Simulation summary

| Crystal | Symmetry | System | Theory | Remark | Transition level (0/2-) above E_v [eV] | ∂(ε(0/-2) − E_VBM)/∂P [meV/GPa] | Pressure derivative of the (0/-2) level depth below the conduction-band minimum [meV/GPa] |
|---|---|---|---|---|---|---|---|
| ordered Hf0.5Zr0.5O2 | #7 | Ge-for-Hf substitution, atomically ordered alloy, global-minimum geometry for each charge state q | r2SCAN | not checked against measurements | 3.12 | 33 | -20 |